1. gas-phase abstraction Rh(C2H4)2(acac) + H → Rh(CH3C(O)CHC(CH2)O)(C2H4)2 + H2, acac: acetylacetonate: PBE0-D3(BJ)//ωB97X-D3(BJ) (remark: the same calculation in ωB97M-V missed its lab check on transition metals' reaction enthalpies) molar reaction enthalpy Δ_rH at T = 298 K -35.7 kJ/mol
2. amorphous Al2O3 with 7.2 OH per nm², reaction MoCl5 → MoCl4* + Cl* at a full inhibitor layer of acetic acid (bound by AcOH + OH* → C2H3O2* + H2O; 5.4 per nm²), less one molecule per cell,, 1.11 nm² cell: HSE06-D3(BJ)//r2SCAN+rVV10 (remark: not checked against measurements; a structure isn't fully relaxed; from a constrained structure, not a true saddle; one patch of a glass that a learned potential made; the reference layer relaxed to a lower form; the slab has a lower form) E_TS − E(separated reactants) 1.33 eV, E_a from the adsorbed state 2.66 eV, increase in TS energy caused by the inhibitor, relative to the uninhibited surface, each at its best site 3.30 eV
3. layered hexagonal (held flat) Al0.83Sc0.17N with Lu on 8.33% of the cation sites, stress-free, one quasi-random Al36Sc8Lu4N48 cell: r2SCAN+rVV10 Bader charge of Al (average) 2.51 e, Bader charge of Lu (average) 1.91 e, Bader charge of Sc (average) 1.88 e, Bader charge of N (average) -2.36 e
4. gas-phase ligand-exchange reaction SiCl4 + Al(C2H5)3 → SiCl3CH2CH3 + Al(C2H5)2Cl: PW6B95-D3(BJ)//ωB97X-D3(BJ) (remark: not checked against measurements) enthalpy of activation at 298 K (singlet pathway, from separated reactants) 60.2 kJ/mol
5. gaseous IrCl3(OH)⁻, triplet, anion of: trichloro(hydroxo)iridium: PBE0-D3(BJ)//ωB97X-D3(BJ) (remark: the singlet is spin-contaminated, so the true gap is probably about twice this) S–T gap E_singlet − E_triplet (without ZPVE) 0.27 eV
6. GaN (P63mc), ordered alloy formed by replacing 1 out of every 6 Ga atoms with In, B4 parent lattice, cell formula Ga5InN6, cell symmetry P31m, total charge 0, shear plane (10-10), shear direction [-12-10], all other stresses zero: r²SCAN separation of the gallium–nitrogen neighbours most extended by the load when sheared to 17.5% strain 1.978 angstrom, separation of the gallium–nitrogen neighbours most extended by the load when sheared to 21% strain 1.993 angstrom, separation of the gallium–nitrogen neighbours most extended by the load when sheared to 24.5% strain 2.009 angstrom, separation of the gallium–nitrogen neighbours most extended by the load when sheared to 28% strain 2.027 angstrom, separation of the gallium–nitrogen neighbours most extended by the load when sheared to 31.5% strain 2.046 angstrom
7. cyclo[CH(O)CHCHCHCHCH]* + O* → cyclo[CCH(O)CHCHCHCH]* + OH* on Ru(10-11): harmonic transition-state theory on r2SCAN+rVV10//rev-vdW-DF2 (remark: the same calculation in rev-vdW-DF2 missed its lab check on barriers) log10(k_f/s⁻¹) at 200 °C, per site at unit coverages -3.7, log10(k_f/s⁻¹) at 300 °C, per site at unit coverages -0.8, log10(k_f/s⁻¹) at 400 °C, per site at unit coverages 1.3, log10 of the reverse rate constant in s⁻¹ at 300 °C, per site at unit coverages 4.6
8. low-density amorphous InGaZnO4 (5.53 g/cm³), O atom (bonded to 1 In and 2 Zn; 3.10 Å from the defect) at an O vacancy (charge +2; the missing O was bonded to 1 In, 2 Ga and 1 Zn; nearest metals In at 2.4 Å, Ga at 2.5 Å, Zn at 2.5 Å, Ga at 2.7 Å and Ga at 3.3 Å): LAK on r2SCAN geometries (remark: such values missed their lab check; a learned potential made the glass) C_Q (e²qQ/h) of ¹⁷O 5.12 MHz
9. gas-phase dissociation MgEt2 → MgEt + C2H5: PBE0-D3(BJ)//ωB97X-D3(BJ) (remark: not checked against measurements) bond dissociation energy at 0 K 2.15 eV
10. gas-phase dissociative ionization e⁻ + Si(nBu)F3 → Si(nBu)F2 + F⁺ + 2 e⁻: B2GP-PLYP-D3(BJ)//ωB97X-D3(BJ) (remark: not checked against measurements) thermodynamic threshold (T = 0 K) 24.36 eV
11. Mo(NH)Br2* dissociation to MoNBr2* and H* on the Mo/N termination of β-Mo2N(001): r2SCAN+rVV10//rev-vdW-DF2 (remark: this method puts whole depositions too far uphill) reaction energy E_rxn, non-interacting separate adsorbates -0.03 eV
12. amorphous In-Ga-Zn oxide (In:Ga:Zn = 5:1:3), Zn atom (bonded to 4 O; 3.78 Å from the defect) at an O vacancy holding one H (charge +1; as H on metal; the missing O was bonded to 2 In and 2 Zn; nearest metals Zn at 1.7 Å, In at 2.5 Å, In at 2.7 Å, Zn at 2.8 Å and Ga at 3.1 Å): HSE06 on r2SCAN geometries (remark: such values missed their lab check; a learned potential made the glass; includes a lasting rearrangement of the glass) ⁶⁷Zn quadrupolar coupling constant C_Q 14.2 MHz
13. N dopant at the O site of amorphous In-Zn-O with cation ratio In:Zn = 5:1, O site, d(In–O) = 2.09, 2.10, 2.16 Å in the defect-free cell: r²SCAN (remark: a learned potential made the glass; not checked against measurements, and a related check on crystals missed; a single hole may be bound too weakly; one site in one model; may include the glass's own relaxation) E_CBM - E(+/0) -0.22 eV, E_CBM - E(0/−) 0.37 eV, E(+/0) - E_VBM 1.12 eV, E(0/−) - E_VBM 0.52 eV
14. clean (110) facet of Mo, reaction [C2H5O]* + Ru(EtCp)2 → EtCp* + [C2H5O]Ru(EtCp) (Ru(EtCp)2 = bis(ethylcyclopentadienyl)ruthenium) at a full inhibitor layer of ethanol (bound by EtOH → C2H5O* + ½ H2; 5.9 per nm²), less one molecule per cell,, A = 1.54 nm² per cell: r2SCAN+rVV10 (remark: not checked against measurements; a lower path may exist; from a constrained structure, not a true saddle; the reference layer relaxed to a lower form) E_TS − E(separated reactants) 3.75 eV, E_a from the adsorbed state 4.47 eV
15. Si(CH3)2(OCH(CH2N(CH3)2)(CH3)) adsorbed on Cu(111): RPBE//rev-vdW-DF2 (remark: the same calculation in rev-vdW-DF2 missed its lab check) formation energy referenced to gas-phase CH4, NH3, H2O, SiH4 and H2 6.69 eV
16. O vacancy with one extra N atom near the interface between (001)-oriented bixbyite In2O3 and an amorphous Al2O3 overlayer, 7.3 Å inside the bixbyite In2O3 layer, measured from interface 1: HSE (remark: one site in one model; this method missed its lab check) isotropic N-14 hyperfine coupling constant of the atom with the largest spin density, charge state +2 27.4 MHz